Simulation summary

| Formula | Case | Method | Remark | Transition level above valence band of monoclinic HfO2 (0/-1) [eV] |
|---|---|---|---|---|
| O vacancy with Mg in place of Hf beside it near the interface of monoclinic HfO2(001) on amorphous SiO2 | 0.7 Å inside the m-HfO<sub>2</sub> layer, measured from interface 1 | HSE06 | one site in one model; this method missed its lab check | 5.18 |